Calculated properties

LDA on r2SCAN+rVV10 geometries run on isolated slab with 8 metal-atom layers built from bulk P42/nmc HfO2 in the (112) orientation, 2 adsorbed H2O per face per 36 Å² surface unit cell, indices based on a 3.6 × 3.6 × 5.2 Å unit cell (remark: not checked against measurements; it may have no barrier to the lower form; sensitive to the arrangement of H; only metastable) finished: magnitude of the difference between its faces' vacuum levels = 0.02 eV
PBEsol on r2SCAN+rVV10 geometries run on free-standing La2O3 (01-11) thin film of 6 cation layers (hexagonal, P-3m1), hkl for a 3.9 × 3.9 × 6.1 Å cell, 2×1 in-plane cell, +3 NH3 per face per 55 Å² (remark: not checked against measurements; some molecules are loosely bound and turn easily; sensitive to the arrangement of H) finished: magnitude of the difference between its faces' vacuum levels = 0.00 eV
r2SCAN+rVV10 run on isolated slab with 8 metal-atom layers built from bulk P42/nmc Hf0.5Zr0.5O2 in the (100) orientation, cations ordered in alternating Hf and Zr planes, 3 HCl added to each face of the 37 Å² surface cell, Miller indices for a 3.6 × 3.6 × 5.2 Å cell (remark: not checked against measurements; some molecules are loosely bound and turn easily; sensitive to the arrangement of H) finished: magnitude of the difference between its faces' vacuum levels = 0.00 eV